Calculated properties

AlAs4In3 (P-43m), vanadium dopant on an aluminum site, alloy with ordered site occupancies by r2SCAN+rVV10 => d_min(V–As), q = +1 2.43 Å, Δr(V) from the lattice site, q = +1 0.01 Å, d_min(V–As), q = 0 2.48 Å, Δr(V) from the lattice site, q = 0 0.01 Å
luzonite-type AlAs4Ga3, vanadium dopant on an aluminum site, alloy with ordered site occupancies by HSE06 => d_min(V–As), q = -1 2.49 Å, Δr(V) from the lattice site, q = -1 0.15 Å